Computed values

## single Ir atom on freestanding monolayer 1H-MoTe2 with a V_Mo defect, at the minimum-energy position
r²SCAN+rVV10 results
d_⊥ from the sheet mid-plane: 0.00 Å
atoms-in-molecules (AIM) charge on Ir: -0.49 e
Hirshfeld spin population of Ir, N↑ − N↓: 0.12 Bohr magnetons
M_tot: 1 Bohr magnetons
shortest iridium–tellurium distance: 2.61 Å

## Ir adatom on freestanding N-doped divacancy graphene with 4 N atoms substituted at the vacancy edge, adatom at its binding site
r²SCAN+rVV10 results
remark: this method missed its lab check
d_⊥ from the sheet mid-plane: 0.01 Å

## one indium atom on an unsupported, defect-free monolayer of 1T-PtSe2, adatom at its binding site
r²SCAN+rVV10 results
remark: this method missed its lab check
d_⊥ from the sheet mid-plane: 3.37 Å

## one Sc atom on free-standing pristine monolayer 1H-TaS2, at the transition state for passing through
rev-vdW-DF2 results
d_⊥ from the sheet mid-plane: 1.04 Å
atoms-in-molecules (AIM) charge on Sc: 1.59 e
Hirshfeld spin population of Sc, N↑ − N↓: 0.00 Bohr magnetons
M_tot: 0 Bohr magnetons
shortest scandium–sulfur distance: 2.30 Å
shortest scandium–tantalum distance: 3.02 Å

## one K atom on free-standing single-layer 1H-MoS2 with a lone substitutional Nb on one Mo position, adatom at its binding site
r²SCAN+rVV10 results
remark: this method missed its lab check
d_⊥ from the sheet mid-plane: 4.01 Å

## one Mg atom on a free-standing 1H-WSe2 monolayer with a top-bottom Se vacancy pair at the closest possible separation, at the saddle point for penetration through the sheet
r²SCAN+rVV10 results
d_⊥ from the sheet mid-plane: 0.00 Å
atoms-in-molecules (AIM) charge on Mg: 1.48 e
Hirshfeld spin population of Mg, N↑ − N↓: 0.00 Bohr magnetons
M_tot: 0 Bohr magnetons
shortest magnesium–tungsten distance: 2.54 Å
shortest magnesium–selenium distance: 2.77 Å

## one In atom on free-standing pristine monolayer 1H-MoSe2, at the transition state for passing through
r²SCAN+rVV10 results
d_⊥ from the sheet mid-plane: 1.15 Å
atoms-in-molecules (AIM) charge on In: 0.81 e
Hirshfeld spin population of In, N↑ − N↓: 0.06 Bohr magnetons
M_tot: 1 Bohr magnetons
shortest indium–selenium distance: 2.39 Å
shortest indium–molybdenum distance: 2.62 Å

## one Y atom on free-standing pristine monolayer h-BN, at the transition state for passing through
r²SCAN+rVV10 results
d_⊥ from the sheet mid-plane: 0.05 Å
atoms-in-molecules (AIM) charge on Y: 1.88 e
Hirshfeld spin population of Y, N↑ − N↓: 0.05 Bohr magnetons
M_tot: 1 Bohr magnetons
shortest yttrium–nitrogen distance: 2.12 Å
shortest yttrium–boron distance: 2.23 Å

## one Re atom on free-standing graphene with a Stone-Wales defect, at the transition state for passing through
r²SCAN+rVV10 results
d_⊥ from the sheet mid-plane: 1.26 Å
atoms-in-molecules (AIM) charge on Re: 1.09 e
Hirshfeld spin population of Re, N↑ − N↓: 0.92 Bohr magnetons
M_tot: 1 Bohr magnetons
shortest rhenium–carbon distance: 1.98 Å
distortion energy of the sheet: 7.43 eV

## single K atom on freestanding monolayer 1H-TaS2 with a V_Ta defect, at the minimum-energy position
rev-vdW-DF2 results
d_⊥ from the sheet mid-plane: 3.92 Å
atoms-in-molecules (AIM) charge on K: 0.87 e
Hirshfeld spin population of K, N↑ − N↓: 0.00 Bohr magnetons
M_tot: 0 Bohr magnetons
shortest potassium–sulfur distance: 3.03 Å

## single Ti atom on freestanding monolayer 1H-MoTe2 with a V_Mo defect, at the minimum-energy position
r²SCAN+rVV10 results
d_⊥ from the sheet mid-plane: 0.00 Å
atoms-in-molecules (AIM) charge on Ti: 1.42 e
Hirshfeld spin population of Ti, N↑ − N↓: 0.21 Bohr magnetons
M_tot: 2 Bohr magnetons
shortest titanium–tellurium distance: 2.73 Å

## one Hf atom on free-standing graphene with a six-atom hole (one ring), where it lands
r²SCAN+rVV10 results
remark: this method missed its lab check
d_⊥ from the sheet mid-plane: 0.00 Å

## one Au atom on free-standing monolayer 1H-WSe2 with two neighbouring empty Se columns, where it lands
r²SCAN+rVV10 results
remark: this method missed its lab check
d_⊥ from the sheet mid-plane: 2.05 Å

## single Pd atom on freestanding monolayer 1H-MoSe2 with a V_Mo defect, at the saddle point for penetration through the sheet
r²SCAN+rVV10 results
d_⊥ from the sheet mid-plane: 0.00 Å
atoms-in-molecules (AIM) charge on Pd: 0.16 e
Hirshfeld spin population of Pd, N↑ − N↓: 0.00 Bohr magnetons
M_tot: 0 Bohr magnetons
shortest palladium–selenium distance: 2.44 Å
shortest palladium–molybdenum distance: 2.87 Å

## one Au atom on a free-standing 1H-WS2 monolayer with a top-bottom S vacancy pair at the closest possible separation, at the saddle point for penetration through the sheet
r²SCAN+rVV10 results
d_⊥ from the sheet mid-plane: 0.00 Å
atoms-in-molecules (AIM) charge on Au: -0.68 e
Hirshfeld spin population of Au, N↑ − N↓: 0.14 Bohr magnetons
M_tot: 1 Bohr magnetons
shortest gold–tungsten distance: 2.45 Å
distortion energy of the sheet: 6.17 eV

## one Mg atom on suspended single-layer 1T-ZrS2 with a closest-spaced pair of V_S, one per face, adatom at its binding site
r²SCAN+rVV10 results
remark: this method missed its lab check
d_⊥ from the sheet mid-plane: 1.98 Å

## one Al atom on free-standing graphene with a four-atom hole (one C and its three neighbours), at the transition state for passing through
r²SCAN+rVV10 results
d_⊥ from the sheet mid-plane: 1.82 Å
atoms-in-molecules (AIM) charge on Al: 1.06 e
Hirshfeld spin population of Al, N↑ − N↓: 0.18 Bohr magnetons
M_tot: 1 Bohr magnetons
shortest aluminum–carbon distance: 2.08 Å
distortion energy of the sheet: 0.92 eV

## one Mo atom on free-standing pristine graphene, at 4% biaxial tension, adatom at its binding site
r²SCAN+rVV10 results
remark: this method missed its lab check
d_⊥ from the sheet mid-plane: 2.42 Å

## one Sb atom on suspended single-layer 1T-PtS2 with a closest-spaced pair of V_S, one per face, at the saddle point for penetration through the sheet
r²SCAN+rVV10 results
d_⊥ from the sheet mid-plane: 0.25 Å
atoms-in-molecules (AIM) charge on Sb: 1.07 e
Hirshfeld spin population of Sb, N↑ − N↓: 0.01 Bohr magnetons
M_tot: 1 Bohr magnetons
shortest antimony–platinum distance: 2.44 Å
shortest antimony–sulfur distance: 2.47 Å

## one Mo atom on free-standing pristine monolayer 1H-MoS2, at 4% biaxial tension, at the saddle point for penetration through the sheet
r²SCAN+rVV10 results
d_⊥ from the sheet mid-plane: 0.39 Å
atoms-in-molecules (AIM) charge on Mo: 1.14 e
Hirshfeld spin population of Mo, N↑ − N↓: 0.00 Bohr magnetons
M_tot: 0 Bohr magnetons
shortest molybdenum–sulfur distance: 2.38 Å
shortest Mo–Mo interatomic distance: 2.48 Å

## individual Cl atom on a suspended, defect-free single-layer h-BN membrane, where it comes down on the surface
r²SCAN+rVV10 results
absolute height relative to the sheet midplane: 2.57 Å
partial charge on Cl (Bader): -0.31 e
magnetic moment in the PAW sphere of Cl: 0.50 μB
shortest distance between the guest Cl and the N atoms of the sheet: 2.55 Å
maximum displacement d_max of any atom in the sheet: 0.05 Å
net spin magnetisation: 1 Bohr magnetons

## one Fe atom on defect-free freestanding single-layer 1H-TaS2, at the saddle point for penetration through the sheet
rev-vdW-DF2 results
d_⊥ from the sheet mid-plane: 0.59 Å
atoms-in-molecules (AIM) charge on Fe: 0.31 e
Hirshfeld spin population of Fe, N↑ − N↓: 0.93 Bohr magnetons
M_tot: 1.05 Bohr magnetons
shortest iron–sulfur distance: 2.20 Å
shortest iron–tantalum distance: 2.34 Å

## one Li adatom on free-standing graphene with a V2(H)4 divacancy, i.e. one H bonded to each of the 4 rim atoms, at the saddle point for penetration through the sheet
r²SCAN+rVV10 results
d_⊥ from the sheet mid-plane: 0.00 Å
atoms-in-molecules (AIM) charge on Li: 0.88 e
shortest lithium–hydrogen distance: 1.73 Å
shortest lithium–carbon distance: 2.12 Å
distortion energy of the sheet: 0.71 eV

## one Bi atom on free-standing pristine monolayer 1H-WS2, at the transition state for passing through
r²SCAN+rVV10 results
d_⊥ from the sheet mid-plane: 1.10 Å
atoms-in-molecules (AIM) charge on Bi: 0.77 e
Hirshfeld spin population of Bi, N↑ − N↓: 0.16 Bohr magnetons
M_tot: 1 Bohr magnetons
shortest bismuth–sulfur distance: 2.42 Å
shortest bismuth–tungsten distance: 2.64 Å

## single Cr atom on free-standing graphene with a single C vacancy (biaxial tension, 2%), adatom at its binding site
r²SCAN+rVV10 results
remark: this method missed its lab check
d_⊥ from the sheet mid-plane: 1.09 Å

## one Sn atom on defect-free freestanding single-layer 1H-NbS2, at the saddle point for penetration through the sheet
rev-vdW-DF2 results
d_⊥ from the sheet mid-plane: 1.10 Å
atoms-in-molecules (AIM) charge on Sn: 0.88 e
Hirshfeld spin population of Sn, N↑ − N↓: 0.00 Bohr magnetons
M_tot: 0 Bohr magnetons
shortest tin–sulfur distance: 2.35 Å
shortest tin–niobium distance: 2.71 Å

## single Cd atom on freestanding monolayer 1H-TaS2 with a V_Ta defect, adatom at its binding site
rev-vdW-DF2 results
remark: the same calculation in r2SCAN+rVV10 missed its lab check
d_⊥ from the sheet mid-plane: 0.07 Å

## Ir adatom on freestanding 1H-MoS2 (monolayer) with a triple S-column vacancy around one ring, at the saddle point for penetration through the sheet
r²SCAN+rVV10 results
d_⊥ from the sheet mid-plane: 0.00 Å
atoms-in-molecules (AIM) charge on Ir: -0.78 e
Hirshfeld spin population of Ir, N↑ − N↓: 0.03 Bohr magnetons
M_tot: 1 Bohr magnetons
shortest iridium–molybdenum distance: 2.31 Å
distortion energy of the sheet: 1.59 eV

## single Al atom on freestanding 1H-WS2 monolayer with two adjacent S column vacancies (four S atoms missing), adatom at its binding site
r²SCAN+rVV10 results
remark: this method missed its lab check
d_⊥ from the sheet mid-plane: 2.03 Å

## one Co atom on free-standing graphene with a six-atom hole (one ring) whose 6 rim atoms each carry one H, where it lands
r²SCAN+rVV10 results
remark: this method missed its lab check
d_⊥ from the sheet mid-plane: 1.52 Å

## one bismuth atom on an unsupported, defect-free monolayer of 1T-SnS2, at the minimum-energy position
r²SCAN+rVV10 results
d_⊥ from the sheet mid-plane: 0.45 Å
atoms-in-molecules (AIM) charge on Bi: 1.35 e
shortest bismuth–sulfur distance: 2.65 Å

## one Ti atom on a free-standing 1H-MoS2 monolayer with a top-bottom S vacancy pair at the closest possible separation, at the saddle point for penetration through the sheet
r²SCAN+rVV10 results
d_⊥ from the sheet mid-plane: 0.47 Å
atoms-in-molecules (AIM) charge on Ti: 0.87 e
Hirshfeld spin population of Ti, N↑ − N↓: 0.00 Bohr magnetons
M_tot: 0 Bohr magnetons
shortest titanium–molybdenum distance: 2.15 Å
shortest titanium–sulfur distance: 2.50 Å